Na4U3NpN8 in No. 166 by r²SCAN → magnetic moment 0.31 μB per atom
Ba2MnPuSe5 in Cmc21 by r2SCAN+rVV10 → magnetic moment 1.00 μB per atom
Na2Cr3Cl8 in No. 12 by r2SCAN+U+rVV10 → magnetic moment 0.00 μB per atom
ordered FeRh2In0.5Ga0.5 in No. 123 by r²SCAN → magnetic moment 1.12 μB per atom
Ca2TiReO6 in No. 11 by r2SCAN+U → magnetic moment 0.00 μB per atom
RhPt3In in No. 63 by r²SCAN → magnetic moment 0.00 μB per atom
LiTl3Pa2Se6 in No. 12 by r2SCAN+rVV10 → magnetic moment 0.00 μB per atom
BaCaMn2O5 in P4/mmm by r2SCAN+U → magnetic moment 0.00 μB per atom
NaCa3RuO6 in No. 167 by r²SCAN → magnetic moment 0.00 μB per atom
MnScBr6 in No. 12 by r2SCAN+U+rVV10 → magnetic moment 0.51 μB per atom
Sc3Ni8Cu in No. 160 by r²SCAN → magnetic moment 0.00 μB per atom
K3NaHg2F9 in No. 164 by r²SCAN → magnetic moment 0.07 μB per atom
Co3RhTe8 in No. 12 by r2SCAN+rVV10 → magnetic moment 0.00 μB per atom
MnAu2I4 in No. 121 by r2SCAN+U+rVV10 → magnetic moment 0.00 μB per atom
Ag3RuI2F6 in No. 12 by r²SCAN → magnetic moment 0.00 μB per atom
Tl2MnGaO6 in No. 1 by r²SCAN → magnetic moment 0.00 μB per atom
Fe3Ni2Ir in No. 65 by r²SCAN → magnetic moment 0.00 μB per atom
Sr4In3Ge in No. 25 by r²SCAN → magnetic moment 0.00 μB per atom
Rb2LiTiCl6 in No. 12 by r2SCAN+U+rVV10 → magnetic moment 0.00 μB per atom
TiRhPt6 in No. 123 by r²SCAN → magnetic moment 0.00 μB per atom
FeIrSe4 in P21/c by r²SCAN → magnetic moment 0.00 μB per atom
La7Fe4C9 in No. 12 by r²SCAN → magnetic moment 0.00 μB per atom
CaMnO2 in No. 166 by r2SCAN+U → magnetic moment 0.00 μB per atom
Cs2CeHg2S5 in P2/c by r2SCAN+rVV10 → magnetic moment 0.00 μB per atom